Within r²SCAN+rVV10, LiRaPt2Al2 [Cmmm] is found to have a magnetic moment of 0.00 μB/atom. calcium zinc oxysulfide [P6₃mc] was studied in r²SCAN+U, scaled to measurement, where its energy of Mn²⁺'s emission from r2SCAN+U equals 2.05 eV. BaSr₃CaPt₅ (0 1 0) [Cmcm] was studied in r²SCAN+rVV10, where its work function equals 2.12 eV. fluorine on the Si(111) surface strained by +2% was studied in PBEsol, where its grafting energy equals -0.821 eV per site. SrGa2 [P6/mmm] was studied in r2SCAN, where its magnetic moment equals 0.00 μB/atom. NiRhGaGe [R3] was studied in a learned potential, on a structure that the potential relaxed and DFT didn't, where its volume by a learned potential, on a structure that it relaxed and DFT didn't equals 13.26 Å³ per atom, its formation energy by a learned potential, on a structure that it relaxed and DFT didn't equals -0.532 eV per atom and its energy above rivals by a learned potential, on a structure that it relaxed and DFT didn't equals 23 meV per atom. ScCo (B2) at Co richness 0 was studied in PBE (five facets), where its share of {100} facets equals 81.0 %, its mean work function equals 3.32 eV and its mean surface stress equals 0.171 N/m. Ac₂Ru [I4/mcm] was studied in PBE, where its magnetic moment equals 0.00 μB/atom.